We ran r2SCAN+rVV10 on non-crystalline (Sn0.72Si0.28)O2 (remark: a learned potential made the glass) and found that its optical relative permittivity ε_opt is 3.57 and its static dielectric constant κ is 10.9.

We ran r2SCAN+rVV10 on non-crystalline Al21.6Sc13.7Si3.9O60.8 (remark: a learned potential made the glass) and found that its optical relative permittivity ε_opt is 3.19 and its static dielectric constant κ is 11.0.

When non-crystalline germanium-arsenic-tellurium-selenium (25 at.% Ge, 14 at.% As, 6 at.% Te and 55 at.% Se) is calculated with r2SCAN+rVV10 (remark: a learned potential made the glass), the optical relative permittivity ε_opt is 8.09 and the static dielectric constant κ is 12.1.

We ran r2SCAN+rVV10 on non-crystalline Hf21.2Y12Si2.1O64.7 (remark: a learned potential made the glass) and found that its optical relative permittivity ε_opt is 4.16 and its static dielectric constant κ is 20.9.

When non-crystalline Hf27.4La9Si2.7O34.7N26.1 is calculated with r2SCAN+rVV10 (remark: a learned potential made the glass), the optical relative permittivity ε_opt is 5.38 and the static dielectric constant κ is 23.5.

We ran r2SCAN+rVV10 on amorphous Ta50Bi30Al12Nb8 oxide (remark: a learned potential made the glass) and found that its optical relative permittivity ε_opt is 4.38 and its static dielectric constant κ is 24.1.

We ran r2SCAN+rVV10 on non-crystalline Hf24.4Y6.5Si3.4O65.6 (remark: a learned potential made the glass) and found that its optical relative permittivity ε_opt is 4.09 and its static dielectric constant κ is 17.3.

When non-crystalline ITO (In:Sn = 67:33) is calculated with r2SCAN+rVV10 (remark: a learned potential made the glass), the optical relative permittivity ε_opt is 4.41 and the static dielectric constant κ is 16.5.